Calculated properties

aqueous conversion of [Ba(C6H5O2)(H2O)8]⁺ (capped square antiprismatic, singlet, ligand bound by 1 phenolic O, protonated at phenolic O) to [Ba(C6H5O2)(H2O)7]⁺ (dodecahedral, singlet, ligand bound by 1 phenolic O, protonated at phenolic O), balanced by liquid water; ligand, in any protonation state: catecholate by r²SCAN-D4/SMD//B3LYP-D4 with no outer waters (remark: not checked against measurements) → standard Gibbs energy change at 25 °C -8.4 kJ/mol
aqueous conversion of [SbBr(OH)2(H2O)] (seesaw, singlet) to [SbBr(OH)2] (trigonal pyramidal, singlet), liquid water as the balancing species by LC-ωPBE-D3(BJ)/SMD//B3LYP-D4 with no outer waters (remark: not checked against measurements) → standard Gibbs energy change at 25 °C -9.9 kJ/mol
aqueous conversion of [La(C6H6O7)(H2O)7]⁺ (capped square antiprismatic, singlet, ligand bound by 2 carboxyl O, protonated at alcohol O and carboxyl O) to [La(C6H6O7)(H2O)5]⁺ (dodecahedral, singlet, ligand bound by 1 alcohol OH and 2 carboxyl O, protonated at carboxyl O and coordinated alcohol O), balanced by liquid water; ligand, in any protonation state: citrate by PBE0-D3(BJ)/SMD//B3LYP-D4 with no outer waters (remark: not checked against measurements) → standard Gibbs energy change at 25 °C -23.2 kJ/mol
the aqueous conversion of [Ce(CO3)(H2O)7]⁺ (capped square antiprismatic, doublet, ligand bound by 2 O) to [Ce(HCO3)(OH)(H2O)5]⁺ (capped trigonal prismatic, doublet, ligand bound by 1 O, protonated at O), balanced by liquid water; ligand, in any protonation state: carbonate by r²SCAN-D4/SMD//B3LYP-D4 with no outer waters (remark: not checked against measurements; Ce's f orbital was held fixed, which can move it by several kJ/mol) → standard Gibbs energy change at 25 °C 23.5 kJ/mol
aqueous conversion of [WCl2(OH)3(H2O)]⁻ (octahedral, triplet) to [WCl2(OH)3]⁻ (trigonal bipyramidal, triplet), liquid water as the balancing species by PBE0-D3(BJ)/SMD//B3LYP-D4 with no outer waters (remark: not checked against measurements) → standard Gibbs energy change at 25 °C -7.5 kJ/mol
aqueous conversion of [Ag(C3H3O4)(H2O)2] (distorted T-shaped, singlet, ligand bound by 1 carboxyl O, protonated at carboxyl O) to [Ag(C3H3O4)(H2O)] (linear, singlet, ligand bound by 1 carboxyl O, protonated at carboxyl O), balanced by liquid water; ligand, in any protonation state: malonate by LC-ωPBE-D3(BJ)/SMD//B3LYP-D4 with no outer waters (remark: not checked against measurements) → standard Gibbs energy change at 25 °C -4.7 kJ/mol
aqueous conversion of [Bi(NO3)2(H2O)4]⁺ (distorted dodecahedral, singlet, ligand bound by 4 O) to [Bi(NO3)2(H2O)6]⁺ (dodecahedral, singlet, ligand bound by 2 O), balanced by liquid water; ligand, in any protonation state: nitrate by ωB97M-V/SMD//B3LYP-D4 with no outer waters (remark: not checked against measurements) → standard Gibbs energy change at 25 °C 10.1 kJ/mol
aqueous conversion of [Mn(NO3)2(H2O)4] (pentagonal bipyramidal, sextet, ligand bound by 3 O) to [Mn(NO3)2(H2O)3] (pentagonal bipyramidal, sextet, ligand bound by 4 O), balanced by liquid water; ligand, in any protonation state: nitrate by PBE0-D3(BJ)/SMD//B3LYP-D4 with no outer waters (remark: not checked against measurements) → standard Gibbs energy change at 25 °C -4.2 kJ/mol